Computed values

Crystal, Space group, System, Theory, Result
cupric oxide (CuO), No. 131, +2.25% biaxial strain in the (110) plane, PBEsol+DMFT, highest long-lived on-site d-electron moment in the paramagnetic (PM) phase 0.834 μ_B; largest equal-time local magnetic moment of any d shell 0.937 μ_B
NbS, P-6m2, -, PBEsol+DMFT, highest long-lived on-site d-electron moment in the paramagnetic (PM) phase 0.153 μ_B; largest equal-time local magnetic moment of any d shell 1.718 μ_B; quasiparticle mass enhancement 1.118
Ir3Rh, I4/mmm, -, PBEsol+DMFT, highest long-lived on-site d-electron moment in the paramagnetic (PM) phase 0.083 μ_B; largest equal-time local magnetic moment of any d shell 1.282 μ_B; quasiparticle mass enhancement 1.047
Co2MnGa, No. 221, -, PBEsol+DMFT, highest long-lived on-site d-electron moment in the paramagnetic (PM) phase 3.492 μ_B; largest equal-time local magnetic moment of any d shell 3.669 μ_B
Rh4Zn3Sb, No. 139, -, PBEsol+DMFT, highest long-lived on-site d-electron moment in the paramagnetic (PM) phase 0.019 μ_B; largest equal-time local magnetic moment of any d shell 1.080 μ_B; quasiparticle mass enhancement 1.097
SrPd2SnP, I4mm, "+2.4% biaxial strain in the (001) plane, other dimensions held", PBEsol+DMFT, highest long-lived on-site d-electron moment in the paramagnetic (PM) phase 0.000 μ_B; largest equal-time local magnetic moment of any d shell 0.677 μ_B; quasiparticle mass enhancement 1.012
Hf5TaNbC3, No. 156, -, PBEsol+DMFT, highest long-lived on-site d-electron moment in the paramagnetic (PM) phase 0.172 μ_B; largest equal-time local magnetic moment of any d shell 1.778 μ_B; quasiparticle mass enhancement 1.035
MgLa2CrO6, No. 148, -0.8% biaxial strain in the (0001) plane, PBEsol+DMFT, highest long-lived on-site d-electron moment in the paramagnetic (PM) phase 1.936 μ_B; largest equal-time local magnetic moment of any d shell 2.278 μ_B
PtCuF4, No. 71, +3% uniaxial strain along [100], PBEsol+DMFT, highest long-lived on-site d-electron moment in the paramagnetic (PM) phase 0.963 μ_B; largest equal-time local magnetic moment of any d shell 0.994 μ_B
BaTiAs2, No. 194, -, PBEsol+DMFT, highest long-lived on-site d-electron moment in the paramagnetic (PM) phase 0.044 μ_B; largest equal-time local magnetic moment of any d shell 1.492 μ_B; quasiparticle mass enhancement 1.093
Co2IrNi3Ga2, No. 115, -, PBEsol+DMFT, highest long-lived on-site d-electron moment in the paramagnetic (PM) phase 1.142 μ_B; largest equal-time local magnetic moment of any d shell 1.694 μ_B; quasiparticle mass enhancement 2.460
Mo2N, I41/amd, +2.4% uniaxial strain along [110], PBEsol+DMFT, highest long-lived on-site d-electron moment in the paramagnetic (PM) phase 0.110 μ_B; largest equal-time local magnetic moment of any d shell 1.738 μ_B; quasiparticle mass enhancement 1.153
Ca3VN3, No. 63, -, PBEsol+DMFT, highest long-lived on-site d-electron moment in the paramagnetic (PM) phase 0.049 μ_B; largest equal-time local magnetic moment of any d shell 1.516 μ_B
PdNi6Si4, No. 156, on the lattice of PdNi6Ge4, PBEsol+DMFT, highest long-lived on-site d-electron moment in the paramagnetic (PM) phase 0.144 μ_B; largest equal-time local magnetic moment of any d shell 1.020 μ_B; quasiparticle mass enhancement 1.379
MnHgCl2, No. 12, -, PBEsol+DMFT, highest long-lived on-site d-electron moment in the paramagnetic (PM) phase 4.856 μ_B; largest equal-time local magnetic moment of any d shell 4.870 μ_B
A15 V3Sn, -, -, PBEsol+DMFT, highest long-lived on-site d-electron moment in the paramagnetic (PM) phase 0.417 μ_B; largest equal-time local magnetic moment of any d shell 1.960 μ_B; quasiparticle mass enhancement 1.431